{"compound": "LaN₂", "space_group": "No. 15", "method": "r2SCAN+rVV10", "energy of formation [eV/atom]": -1.1}
{"compound": "Hg2Ru2O7", "space_group": "Fd-3m", "method": "DFT-r2SCAN", "energy of formation [eV/atom]": -0.9}